DFT results

Compound, Space group, Functional, Rigidity modulus [GPa], Young's modulus [GPa]
Ra6ThO8, #225, r²SCAN, 33, 86